DFT results

- Pd₂BaSi [R-3m]: r²SCAN intensity reflection coefficient at 450 nm 44 %, intensity reflection coefficient at 550 nm 48 %, intensity reflection coefficient at 633 nm 53 %, intensity reflection coefficient at 650 nm 55 %
- CaMg3Au [P21/m]: r²SCAN (remark: elastically unstable) density ρ 4.31 g/cm³
- SnBi₄S₇ [P-3m1]: r2SCAN+rVV10 in-plane (ab) electron effective mass 0.18 m₀
- UKCs₂F₈ [I-4m2]: r2SCAN+U hull distance 23 meV atom⁻¹, density ρ 4.67 g/cm³